Simulation summary

Fe1 Fr1 O6 Sn2 (Cm); r²SCAN+U; formation energy -1.84 eV per atom
As1 Bi1 Se2 Te1 (P2₁/c); r²SCAN+D4; formation energy -0.20 eV per atom